Simulation summary

## V8Al in Immm
r²SCAN results
atomic volume: 13.6 Å³/atom